Computed values

r2SCAN with HSE06 band edges run on Zn2Ge2AsP3 (space group C2), interstitial H finished: charge-state transition level (+/-) referenced to the VBM = 1.10 eV, charge-state transition level (+/-) under the CBM = 0.70 eV
HSE06 hybrid DFT run on Sr2CuGaO3S (space group P4/nmm), Si_Ga defect finished: charge-state transition level (+/0) referenced to the VBM = 2.04 eV, charge-state transition level (+/0) under the CBM = 0.02 eV